Simulation summary

Rb4IrO4 (I4/m) was studied in hybrid DFT (HSE06) (remark: not the ground state), where its calculated E_gap equals 2.24 eV. Ir3Ca5S12 (P-62m) was studied in vdW-DF-cx, where its calculated E_gap equals 0.00 eV. Ni2LaSi2 (1 0 0) (P4/nmm) (8.1 Å thick) was studied in hybrid DFT (HSE06), where its calculated E_gap equals 0.00 eV. TlLaSeTe (11-20) (R3m) (11.2 Å thick) was studied in DFT-PBEsol, where its calculated E_gap equals 0.98 eV.